Simulation summary

HSEsol run on PbI2, ultrathin sheet, parallel-stacked bilayer with I directly above non-interfacial I finished: computed smallest valence-to-conduction band gap at the same k-point = 3.148 eV
LDA run on ZrSSe, ultrathin sheet, bilayer, parallel stacking, S over Zr finished: computed smallest valence-to-conduction band gap at the same k-point = 1.033 eV
HSE run on CdF2, ultrathin sheet, two monolayers in the same orientation, fluorine above fluorine finished: computed smallest valence-to-conduction band gap at the same k-point = 5.655 eV
r2SCAN+rVV10 run on SrPbPI, ultrathin sheet finished: computed smallest valence-to-conduction band gap at the same k-point = 1.419 eV
HSE run on InSe, ultrathin sheet, 180°-twisted bilayer, Se-on-In stacking finished: computed smallest valence-to-conduction band gap at the same k-point = 1.904 eV
r2SCAN+D3(BJ) run on ScSbTe3, sheet, two layers, turned 180°, Te over Sb (remark: doubtful: the gap is so narrow that the bands may be crossed or inverted) finished: computed smallest valence-to-conduction band gap at the same k-point = 0.045 eV
revPBE+D3(BJ) run on GaSe, ultrathin sheet, bilayer, 180° twist, Se on top of Se finished: computed smallest valence-to-conduction band gap at the same k-point = 1.770 eV
SCAN run on WS2, ultrathin sheet, two monolayers in the same orientation, sulfur above sulfur finished: computed smallest valence-to-conduction band gap at the same k-point = 1.923 eV
PBE0+D3(BJ)-ATM run on ordered In0.5Ga0.5Te, ultrathin sheet finished: computed smallest valence-to-conduction band gap at the same k-point = 2.830 eV
PBE+D3(BJ) run on MoS2, ultrathin sheet, 180°-twisted bilayer, S-on-Mo stacking finished: computed smallest valence-to-conduction band gap at the same k-point = 1.732 eV
HSE03 run on CuI, ultrathin sheet, bilayer, parallel stacking, I over Cu finished: computed smallest valence-to-conduction band gap at the same k-point = 2.889 eV
PBE0@PBE run on SnBiSbS4, ultrathin sheet, two monolayers in the same orientation, sulfur above sulfur finished: computed smallest valence-to-conduction band gap at the same k-point = 1.664 eV
GGA-PBEsol run on MoSTe, ultrathin sheet, 180°-twisted bilayer, S-on-Te stacking (remark: doubtful: the gap is so narrow that the bands may be crossed or inverted) finished: computed smallest valence-to-conduction band gap at the same k-point = 0.399 eV
HSEsol run on SnS2, sheet, two layers, parallel, S over S finished: computed smallest valence-to-conduction band gap at the same k-point = 2.540 eV
rev-vdW-DF2 run on PbSe, ultrathin sheet, bilayer, 180° twist, Pb on top of Pb finished: computed smallest valence-to-conduction band gap at the same k-point = 0.592 eV
HSE06@PBE run on GaTe, sheet, two layers, parallel, Te over Ga finished: computed smallest valence-to-conduction band gap at the same k-point = 1.885 eV